First-principles data

YAl3Te6 (P2/m) | G0W0 with spin-orbit coupling | calculated bandgap energy 1.89 eV